Si(110) with a single hydrogen atom chemisorbed on each first-layer silicon atom, etch step (*Si)(*SiH)2Si• + BCl3(g) → (*Si)(*SiH)2SiCl + BCl2(g) (the dangling bond taking Cl from BCl3), 1.25 nm² surface cell
functional: rev-vdW-DF2//r²SCAN+rVV10
remark: r2SCAN+rVV10 missed its lab check on barriers; semilocal DFT tends to lower or remove radicals' barriers
activation energy from the adsorbed state: 0.96 eV
ΔE‡ measured from the separated reactants: 0.64 eV
reverse activation energy relative to the adsorbed products: 0.04 eV
max(E_later − E_earlier) over all pairs of states on the reaction pathway, desorption included: 1.18 eV

Si0.5Ge0.5(100) with Si–Ge dimers carrying OH on Si and H on Ge, on alternate sides of the row, etch step (*GeH)(*Si)2Si(OH) + HCl(g) → (*GeH)(*Si)SiCl(OH) + *SiH (HCl breaking the Si-Si back bond), before the step the site Si has bonds of 1.66 (to O), 2.35 and 2.37 (to Si) and 2.47 Å (to Ge), 1.22 nm² slab cell
functional: HSE06-D3(BJ)//r²SCAN+rVV10
remark: r2SCAN+rVV10 missed its lab check on barriers; a lower path may exist; one random arrangement of the alloy
activation energy from the adsorbed state: 1.61 eV
energy of the TS referenced to the separated reactants: 1.11 eV
activation energy of the reverse reaction: 1.70 eV

α-cristobalite SiO2(101) with a single-silanol density of 4.9 nm⁻², reaction O-SiH2(OH)* + H2O → O-SiH(OH)2* + H2 (co-reactant's ligand exchange; following O-H* + SiH2(NEt2)2 → O-SiH2(NEt2)* + HNEt2 and then O-SiH2(NEt2)* + H2O → O-SiH2(OH)* + HNEt2; the grafted Si is bonded to one O of the surface), 1.63 nm² supercell
functional: HSE06-D3(BJ)//r²SCAN+rVV10 with a CCSD(T) cluster correction
remark: r2SCAN+rVV10 missed its lab check on barriers; a higher saddle may lie on the way
activation energy from the adsorbed state: 1.80 eV
E(TS) − E(separated reactants): 1.05 eV
reverse activation energy relative to the adsorbed products: 2.34 eV

W(110) with a half-monolayer (2×1) array of O adatoms in 3-fold hollow positions, reaction N2H4 → NHNH2* + H* (dissociative adsorption), 1.13 nm² surface cell
functional: RPBE//r²SCAN+rVV10
remark: r2SCAN+rVV10 missed its lab check on barriers
activation energy from the adsorbed state: 0.53 eV
apparent barrier referenced to separated reactants: 0.00 eV
activation energy of the reverse reaction: 0.34 eV

clean AlAs(001)-c(4×4)β, reaction AsH2C(CH3)3(g) → AsHC(CH3)3* + H* (dissociative adsorption) at the two atoms of one dimer (bare As and bare As), the dimer is the middle one of its block, 1.28 nm² cell
functional: HSE06-D3(BJ)//r²SCAN+rVV10
remark: r2SCAN+rVV10 missed its lab check on barriers
activation energy from the adsorbed state: 1.90 eV
apparent barrier referenced to separated reactants: 1.18 eV
ΔE‡_overall, largest rise from any state to a subsequent one: 1.90 eV

otherwise uncovered (110) surface of GaAs, reaction CH3* → CH2* + H* (decomposition of an adsorbed fragment; the group's H moves to a surface Ga atom that is two bonds from its site, and its C atom bonds to a surface As atom that is bonded to its site) at two bonded surface atoms (Ga-CH3 and As-H), 1.35 nm² surface cell
functional: r²SCAN+rVV10
remark: this method missed its lab check on barriers
reaction barrier: 3.23 eV
activation energy of the reverse reaction: 1.96 eV

ZrO2(001) (monoclinic, clean surface), etch step (*Cl)3(*O)(*OH)ZrCl → the surface without it + ZrCl4(g) (ZrCl4 leaving; once the site has reacted with 4 HCl), 1.07 nm² surface cell
functional: rev-vdW-DF2//r²SCAN+rVV10
remark: not checked against measurements; the products lie above the transition state; the saddle covers only part of the step; the surface is metastable, as it has a lower form
activation barrier: 1.76 eV
max(E_later − E_earlier) over all pairs of states on the reaction pathway, desorption included: 2.24 eV

amorphous SiO_x network with stoichiometry x = 1.75 (represented by Si40O70), reaction Si-Si + NH3 → Si-NH2 + H-Si of one molecule with one Si-Si bond, at the bond with the most stable TS found
functional: PBE0-D3(BJ) on r²SCAN+rVV10 geometries
remark: barely checked against measurements; the glass is a bond-switching model; probably about 0.2 eV too low, to judge by coupled cluster on molecules
barrier height from the molecule's lowest-energy configuration adjacent to the bond: 2.06 eV

β-Si3N4(0001) with 6.0 NH2 and 6.0 NH per nm², etch step (*N)2(*NH)SiCl + HCl(g) → (*N)(*NH)SiCl2 + *NH (HCl breaking the Si-N back bond (to *N)), 1.50 nm² cell
functional: r²SCAN+rVV10
remark: this method missed its lab check on barriers; a higher saddle may lie on the way; a proton is already shared or passed in the adsorbed state; the saddle covers only part of the step
activation energy from the adsorbed state: 3.09 eV

hydroxylated monoclinic HfO2(001) surface bearing 7.6 bridging OH per nm², reaction O-H* + O-BCl2* → (O)2BCl* + HCl (later ligand exchange; following O-H* + BCl3 → O-BCl2* + HCl; the grafted B is bonded to two O of the surface), 1.06 nm² supercell
functional: HSE06-D3(BJ)//r²SCAN+rVV10
remark: r2SCAN+rVV10 missed its lab check on barriers; a lower path may exist; the initial surface has a lower form; the products lie above the transition state; the saddle covers only part of the step
energy barrier: 0.40 eV

otherwise clean InP(111)A-2×2, reaction Cl* + H* → HCl(g) (recombinative desorption) at two bonded surface atoms (In-Cl and P-H), 1.80 nm² cell
functional: HSE06-D3(BJ)//r²SCAN+rVV10
remark: r2SCAN+rVV10 missed its lab check on barriers
reaction barrier: 1.26 eV
reverse activation energy from the adsorbed products: 0.18 eV
max(E_j − E_i) over all states i and later states j of the reaction path, including the desorbed state: 1.48 eV

chlorinated rutile TiO2(110) surface with 2.6 terminal and 2.6 bridging Cl atoms per nm², etch step *TiCl2 + HF(g) → *TiCl2-F + H (on 1 O), where F is shared with Ti (HF splitting its H-F bond), 1.15 nm² cell, site where one titanium atom initially has bonds of 1.83, 1.84, 1.96 and 2.01 Å to oxygen and 2.47 and 2.50 Å to chlorine
functional: HSE06-D3(BJ)//r²SCAN+rVV10
remark: not checked against measurements; a higher saddle may lie on the way; includes the strain of a crowded layer; sensitive to the slab's thickness; the saddle covers only a later part of the step
activation energy from the adsorbed state: 1.38 eV
energy of the TS referenced to the separated reactants: 0.52 eV

SiOCN (amorphous, 11 at% H, model formula Si40O40N18C10H14), reaction Si-C + HBr → Si-Br + H-C of one molecule with one Si-C bond, at the bond with the most stable TS found
functional: rev-vdW-DF2 on r²SCAN+rVV10 geometries
remark: barely checked against measurements; the glass is a bond-switching model; probably about 0.2 eV too low, to judge by coupled cluster on molecules
barrier height from the molecule's lowest-energy configuration adjacent to the bond: 1.25 eV

Ge(111), with one H on each top Ge atom, etch step (*Ge)SiCl3 + HF(g) → *GeH + SiCl3F(g) (HF breaking the last Si-Ge back bond), 1.25 nm² cell
functional: rev-vdW-DF2//r²SCAN+rVV10
remark: r2SCAN+rVV10 missed its lab check on barriers
activation energy from the adsorbed state: 1.70 eV
ΔE‡ measured from the separated reactants: 1.50 eV
reverse activation energy relative to the adsorbed products: 2.39 eV

otherwise clean Si(001)-2×1 with one P atom in the nearest top site of the same kind that isn't bonded to the site, reaction SiH2Cl* → SiHCl* + H* (decomposition of an adsorbed fragment; the group's H moves to a surface Si atom that is three or more bonds from its site, and its Si atom bonds to a surface Si atom that is two bonds from its site) at the two atoms of one dimer (Si-SiH2Cl and Si-Cl), 2.36 nm² surface cell
functional: r²SCAN+rVV10
remark: this method missed its lab check on barriers; a bare dimer is flat rather than buckled in some state; a lower path may exist; its electronic state is in doubt; the reference surface relaxed to a lower form
reaction barrier: 1.00 eV

otherwise H-passivated Ge(110) surface, reaction F* + H* → HF(g) (recombinative desorption) at two top atoms that face each other across a trough (Ge-F and Sn-H), 1.36 nm² surface cell
functional: HSE06-D3(BJ)//r²SCAN+rVV10 with a ωB97M-V cluster correction
remark: r2SCAN+rVV10 missed its lab check on barriers
reaction barrier: 1.40 eV
reverse activation energy from the adsorbed products: 0.09 eV
max(E_j − E_i) over all states i and later states j of the reaction path, including the desorbed state: 2.16 eV

diamond(100)-(2×1), with one H on each dimer atom, etch step (*C)2(*CH)CH + HF(g) + HF(g) → (*C)2(*CH)CF + HF(g) + H2(g) (HF replacing H, with a second HF as the proton's relay), 1.01 nm² cell
functional: r²SCAN+rVV10
remark: this method missed its lab check on barriers; the saddle may be that of another motion
activation energy from the adsorbed state: 3.19 eV
ΔE‡ measured from the separated reactants: 2.63 eV
reverse activation energy relative to the adsorbed products: 2.43 eV

hydroxylated α-Al2O3 (0001) with a bridging OH density of 15.3 nm⁻², reaction O-H* + SnCl4 → O-SnCl3* + HCl (first ligand exchange), 1.37 nm² supercell
functional: RPBE//r²SCAN+rVV10
remark: r2SCAN+rVV10 missed its lab check on barriers
activation energy from the adsorbed state: 0.62 eV
E(TS) − E(separated reactants): 1.11 eV
reverse activation energy relative to the adsorbed products: 0.48 eV
overall barrier E_b (biggest climb from any state to a downstream state, up to and including desorption): 1.11 eV

amorphous ZnSnO3, reaction Zn-O + NH3 → Zn-NH2 + H-O of one molecule with one Zn-O bond, at one 1.92 Å bond picked for a low transition state, with the attacked Zn bonded to 4 O, and the leaving O to 2 Zn and 1 Sn at angles of 123° and 125° to the bond
functional: rev-vdW-DF2 on r²SCAN+rVV10 geometries
remark: barely checked against measurements; a learned potential made the glass; other bonds change too; probably about 0.2 eV too low, to judge by coupled cluster on molecules; the search is unsure in glasses with a metal; includes the molecule's move from another atom, where it may react more easily; the attacked bond doesn't fully break
barrier height from the molecule's lowest-energy configuration adjacent to the bond: 0.78 eV

α-AlF3(01-12) at its fivefold site, ligand transfer F* + Zn(CH3)2 → CH3* + ZnF(CH3), which hands CH3 to a top Al atom (originally bonded to 5 F), 1.92 nm² cell
functional: RPBE//r²SCAN+rVV10
remark: r2SCAN+rVV10 missed its lab check on barriers; no saddle was found
activation energy from the adsorbed state: 1.82 eV

otherwise uncovered (110) surface of AlSb, reaction H2(g) + CH3* → H* + CH4(g) (exchange with a surface group; the molecule's H atom bonds to the surface group's C atom, and the rest of the molecule stays on the surface) at a surface Al atom, co-adsorbed H on an adjacent Sb, slab supercell with 1.61 nm² surface area per side
functional: HSE06-D3(BJ)//r²SCAN+rVV10
remark: not checked against measurements
activation energy from the adsorbed state: 1.32 eV
apparent barrier referenced to separated reactants: 1.18 eV
reverse activation energy from the adsorbed products: 1.33 eV
max(E_j − E_i) over all states i and later states j of the reaction path, including the desorbed state: 1.32 eV

Ru(10-10) with 6.5 Cl per nm² on its terrace, etch step *RuCl3 + *Cl → RuCl4(g) (the Ru is an adatom, and takes Cl from the terrace), 0.92 nm² cell
functional: rev-vdW-DF2//r²SCAN+rVV10
remark: not checked against measurements; its electronic state is in doubt; r2SCAN+rVV10's magnetism here may be an artefact
activation energy E_a: 0.49 eV
reverse activation energy from the adsorbed products: 0.37 eV

amorphous InGaZnO4 with no terminating surface groups, reaction N2H4 → NHNH2* + H* (dissociative adsorption), 1.16 nm² supercell
functional: HSE06-D3(BJ)//r²SCAN+rVV10
remark: r2SCAN+rVV10 missed its lab check on barriers; a lower path may exist; one patch of a glass that a learned potential made
activation energy from the adsorbed state: 1.14 eV
E(TS) − E(separated reactants): -0.93 eV
activation barrier for the reverse reaction: 0.29 eV

bare zinc-blende ZnS(110), etch step CF3I(g) → CF3 (on 1 S) + I (on 1 Zn) (CF3I breaking its C-I bond), 1.22 nm² cell
functional: RPBE//r²SCAN+rVV10
remark: not checked against measurements
activation energy from the adsorbed state: 1.87 eV
energy of the TS referenced to the separated reactants: 1.98 eV
activation energy of the reverse reaction: 1.98 eV
max_(i<j) (E_j − E_i) along the reaction path: 1.98 eV